Simulation summary

diamond (C), Ge–S complex (Ge_C–S_C), charge -1, spin 1/2, about Cs symmetry, nucleus: C with 4 C at 1.50 to 1.58 Å, 1.5 Å from the atom with the most spin by PBEsol on HSE06 geometries -> ¹³C isotropic hyperfine parameter a_iso 58.7 MHz, dipolar ¹³C hyperfine coupling constant T (A∥ = a_iso + 2T) 0.94 MHz, Voronoi atomic spin population ρ 0.011 electrons
4H-SiC (P63mc), Mg on Si's site next to O on C's site, 4H polytype, charge -1, spin 1/2, on the hexagonal site of C and the quasi-cubic site of Si, about Cs symmetry, nucleus: C with 4 Si at 1.88 to 1.90 Å, 3.57 Å from the atom with the most spin by r2SCAN on HSE06 geometries (remark: in a test radical the isotropic part was over 25% off the all-electron value) -> ¹³C isotropic hyperfine parameter a_iso 14.8 MHz, dipolar ¹³C hyperfine coupling constant T (A∥ = a_iso + 2T) 0.24 MHz